First-principles data

Task: estimate the r2SCAN molecular dynamics result for the recoil ejection of O from the surface of clean Ge(100)-p(2×2) buckled-dimer surface after addition of 0.8 O atoms per nm² (single trajectory, topmost O bonded to 2 Ge atoms of the slab and given 7.036 eV of kinetic energy along the outward normal, 1.28 nm² supercell, T = 0 K).
Answer: outward normal displacement of O at t = 5.98 fs 0.54 Å, outward normal displacement of O at t = 12.84 fs 1.07 Å, outward normal displacement of O at t = 20.2 fs 1.50 Å, outward normal displacement of O at t = 32.3 fs 2.03 Å, outward normal displacement of O at t = 47.17 fs 2.55 Å and outward normal displacement of O at t = 64.37 fs 3.06 Å

Q: What does r2SCAN molecular dynamics give for the recoil ejection of O from the surface of initially bare Al(110), then modified (added O: 6.7 per nm²) (kick along the outward normal to the O atom, which has 2 O-Al bonds to the surface and is outermost, 0.90 nm² cell at 0 K, one trajectory after a recoil of 10.56 eV)?
A: The outward normal displacement of O at t = 4.95 fs is 0.54 Å, the outward normal displacement of O at t = 10.99 fs is 1.06 Å, the outward normal displacement of O at t = 19.34 fs is 1.58 Å, the outward normal displacement of O at t = 28.22 fs is 2.02 Å, the outward normal displacement of O at t = 40.5 fs is 2.55 Å and the outward normal displacement of O at t = 54.28 fs is 3.08 Å.

Task: estimate the r2SCAN molecular dynamics result for the recoil ejection of O from the surface of bare rutile TiO2(110) (kick along the outward normal to the O atom, which has 3 O-Ti bonds to the surface and lies 1.11 Å below the highest atom, 1.15 nm² cell at 0 K, one trajectory after a recoil of 11.02 eV).
Answer: outward normal displacement of O at t = 4.73 fs 0.54 Å, outward normal displacement of O at t = 9.81 fs 1.07 Å, outward normal displacement of O at t = 14.77 fs 1.51 Å, outward normal displacement of O at t = 22.36 fs 2.03 Å, outward normal displacement of O at t = 31.95 fs 2.54 Å and outward normal displacement of O at t = 43.61 fs 3.02 Å

Task: estimate the r2SCAN molecular dynamics result for the recoil ejection of O from the surface of reconstructed clean m-ZrO2(001) surface (O atom 1.62 Å below the topmost atom, with 3 O-Zr bonds to the surface, 12.44 eV recoil along the outward surface normal, 1.07 nm² cell, 0 K, single trajectory).
Answer: outward normal displacement of O at t = 4.45 fs 0.54 Å, outward normal displacement of O at t = 9.11 fs 1.08 Å, outward normal displacement of O at t = 13.29 fs 1.52 Å, outward normal displacement of O at t = 19.02 fs 2.05 Å, outward normal displacement of O at t = 25.66 fs 2.58 Å and outward normal displacement of O at t = 31.9 fs 3.02 Å

Task: estimate the r2SCAN molecular dynamics result for the recoil ejection of O from the surface of initially bare Ru(10-10), then modified (added O: 17.4 per nm²) (kick along the outward normal to the O atom, which has 2 O-Ru bonds to the surface and is outermost, 0.92 nm² cell at 0 K, one trajectory after a recoil of 6.749 eV).
Answer: outward normal displacement of O at t = 6.14 fs 0.54 Å, outward normal displacement of O at t = 13.39 fs 1.06 Å, outward normal displacement of O at t = 22.59 fs 1.58 Å, outward normal displacement of O at t = 34.46 fs 2.08 Å, outward normal displacement of O at t = 49.48 fs 2.53 Å and outward normal displacement of O at t = 72.99 fs 3.04 Å